Calculated properties

| Compound | Symmetry | System | Method | Remark | Result |
|---|---|---|---|---|---|
| gas-phase insertion TS for SiHCl₃ + SiH₂ → SiH₃SiCl₃ | - | singlet path, step 2 of 2 | ωB97X-D3(BJ) | - | Si–H separation for the bond that undergoes scission in the reaction 3.50 angstrom; Mayer bond order of the reaction's scissile Si–H bond 0.00; interatomic distance for the Si-Si bond made in the reaction 2.94 angstrom; Si–Si Mayer bond order (bond formed in the reaction) 0.26; r(Si–H) for the bond made in the reaction 1.52 angstrom; Mayer bond order of the Si–H bond formed in the reaction 0.93 |
| α-AlF3 | R-3c | As on Al's site, in the growth that favours it most, with chemical potentials relative to the elements of 0 eV for As and -6.41 eV for Al | r2SCAN with HSE06 band edges | an unsure finite-size correction; not checked against measurements | defect formation energy at the valence band maximum (q = +2) -5.32 eV; defect formation energy at the valence band maximum (q = -2) 19.72 eV; defect formation energy at the valence band maximum (q = -3) 29.70 eV; defect formation energy at the valence band maximum (q = -4) 40.63 eV |
| F-terminated amorphous Al₂O₃ (7.2 F nm⁻²) | - | surface Al atom (bonded to F and 3 O, and to C of the adsorbate; 1.5 Å below the adsorbate-free surface's top heavy atom) beside intact adsorbed GaMe3, coverage 0.90 per nm² | PBEsol ΔSCF on r2SCAN+rVV10 geometries | its lab check passed, but had no case like this; one small patch, and a learned potential made the glass; the surface is metastable, as it has a lower form; at best metastable, as a reacted form is lower; a bond of the surface opens | Al 2p3/2 binding energy shift relative to the substrate peak 0.67 eV |
| BH3 adsorbed on bare Ru(0001) | - | coverage 0.99 per nm², intact | RPBE | - | shortest B(adsorbate)-Ru(surface) bond length 2.16 angstrom |
| zinc-blende AlAs | - | S_As center, charge +1, no free-carrier scattering, 1e20 defects/cm³ | r2SCAN + T-matrix and Boltzmann transport | this method missed its lab check on dopants that give free carriers; the defect's scattering is probably a little low | mean inverse phonon lifetime at 0.5 THz from defect-induced force-constant changes alone 0.00043 ns⁻¹; mean inverse phonon lifetime at 1 THz from defect-induced force-constant changes alone 0.0086 ns⁻¹; mean inverse phonon lifetime at 1.5 THz from defect-induced force-constant changes alone 0.065 ns⁻¹; mean inverse phonon lifetime at 2 THz from defect-induced force-constant changes alone 0.40 ns⁻¹; mean inverse phonon lifetime at 3 THz from defect-induced force-constant changes alone 8.3 ns⁻¹; mean inverse phonon lifetime at 4 THz from defect-induced force-constant changes alone 8.9 ns⁻¹ |
| an extra Na atom in amorphous Y2O3 | - | charge +1, Fermi level at mid-gap, mean over cells' lowest sites | PBEsol on r2SCAN geometries | not checked against measurements; a learned potential made the glass; the glass settled further in some cells | formation energy in the Na-rich limit (bulk Na reference) -1.47 eV; formation energy with μ_Na set to the energy of an isolated Na atom -2.63 eV |
| elementary step *BO → *B + *O on the Al/Sc-terminated (111) surface of Al₃Sc | - | - | harmonic transition-state theory on optB88-vdW//rev-vdW-DF2 | the same calculation in rev-vdW-DF2 missed its lab check on barriers; the saddle has no imaginary mode on a rigid slab; the surface itself rearranges | log10 k_fwd (s⁻¹) at 200 °C 7.5; log10 k_fwd (s⁻¹) at 300 °C 8.4; log10 k_fwd (s⁻¹) at 400 °C 9.0 |
| hydroxylated m-ZrO₂(1̄11) at a bridging OH coverage of 4.5 nm⁻² | - | O atom (in C6H18N3O3Zr; bonded to 2 O) of the adsorbed product of the step O-Zr(NMe2)3* + O3 → O-Zr(NMe2)2(NMeCH2-OOOH)* (earlier: Zr(NMe2)4 binds at O-H and loses NMe2 as HNMe2), coverage 0.75 per nm² | r2SCAN ΔSCF on r2SCAN+rVV10 geometries | its lab check passed, but had no case like this; the product may have lower forms; less sure, as electrons probably drifted into a level that the hole pulls down | O 1s XPS binding energy referred to the vacuum level of the surface before adsorption and calibrated to a single measured peak 539.62 eV; O 1s binding energy shift relative to the substrate peak 4.96 eV; relaxation contribution to the O 1s chemical shift with respect to the substrate peak 0.52 eV |